1. hexagonal CaMg5 in P6/mmm: r2SCAN meta-GGA permittivity at 633 nm (ε1) -20, permittivity at 633 nm (ε2) 15
2. monoclinic La6Se5 in C2/m: r2SCAN+rVV10 unscreened plasma energy of free electrons 2.68 eV, least unscreened plasma energy over polarisations 2.26 eV, lowest plasmon 11.57 eV, plasmonic quality −ε1/ε2 at 633 nm 0.47, sunlight absorbed by an opaque piece 47 %, daylight through a 10 nm film 62 %
3. cubic Cu2Hf4O in Fd-3m: r2SCAN meta-GGA quadrupole coupling size (O) 0.206 MHz, highest NQR line (O) 0.062 MHz
4. hexagonal LaPdRhSn in P-6m2: r2SCAN meta-GGA mean Bader charge (La) 1.54 e, mean Bader charge (Rh) -0.92 e, mean Bader charge (Pd) -0.80 e, mean Bader charge (Sn) 0.18 e
5. Tl3Pb4 in I4/mmm: r2SCAN meta-GGA states at the Fermi level 0.44 per eV per atom
6. MnPaCl6 in P-31m: HSE06 hybrid DFT calculated least direct gap 2.62 eV
7. monoclinic Cu2Li2O6Te in C2/m: r2SCAN meta-GGA elastic constant (C46) -8.2 GPa
8. tetragonal Br2CaIRb in P4mm: r2SCAN+rVV10 mean Bader basin volume (Rb) 32.0 Å³, mean Bader basin volume (Ca) 13.5 Å³, mean Bader basin volume (I) 58.0 Å³, mean Bader basin volume (Br) 43.1 Å³